Simulation summary

* tetragonal Ca₂ScAlO [P4/mmm, tetragonal]: DFT (r2SCAN) electric field gradient V_zz at Ca -1.71 ×10²¹ V/m², quadrupole asymmetry parameter for calcium 0.64, abs(C_Q) for Ca 1.69 MHz, highest NQR transition frequency for Ca 0.347 MHz, electric field gradient V_zz at Sc -2.83 ×10²¹ V/m², quadrupole asymmetry parameter for scandium 0.00